{"formula": "quartz (silica)", "sg": "No. 154", "case": "boron substitutional on silicon adjacent to a vacant oxygen site, net spin 1 μB at charge 0 and 0 μB at charge -1", "xc": "HISS", "remark": "the pair isn't bound at some charges; such values missed their lab check", "vertical emission energy for recombination of a conduction band electron with the defect in charge state 0 [eV]": 0.97, "vertical photoionization energy for electron emission from charge state -1 [eV]": 6.14, "Eem^vert (h⁺ capture, initial q = -1) [eV]": 2.83, "vertical optical ionization energy, hole to the valence band, initial charge state 0 [eV]": 8.01}
{"formula": "clean m-HfO2(-111)", "case": "etch step NF3(g) → F (on 1 Hf) + NF2 (on 1 Hf) (NF3 breaking its N-F bond), 1.31 nm² cell", "xc": "r2SCAN+rVV10", "remark": "not checked against measurements", "energy of adsorption before the reaction step (negative if bound) [eV]": -0.50, "reaction energy with the separated reactants as the zero of energy [eV]": -1.08}